Formula; Case; Functional; ²⁵Mg nuclear quadrupole coupling constant [MHz]; Atomic spin population (Voronoi partitioning) [electrons]
rock-salt MgO; nitrogen-vacancy pair (N_{O}–V_{Mg}), charge +1, spin 1, about Cs symmetry, nucleus: Mg with 5 O at 1.94 to 2.16 Å and 1 N at 2.17 Å, 2.17 Å from the atom with the most spin; DD-PBE0 on HSE06 geometries; 3.81; 0.024